Crystal, System, Functional, Remark, Result
CH₂CC* on Cu(111), -, optB88-vdW//rev-vdW-DF2, the same calculation in rev-vdW-DF2 missed its lab check, formation energy ΔEf with respect to gaseous CH₄ and H₂ 5.03 eV
the gas-phase dissociative ionization e⁻ + Ru(chd)(CO) → Ru(chd)⁺ + CO + 2 e⁻, "chd: 1,3-cyclohexadiene", PBE0-D3(BJ)//ωB97X-D3(BJ), not checked against measurements, thermochemical threshold at 0 K 8.50 eV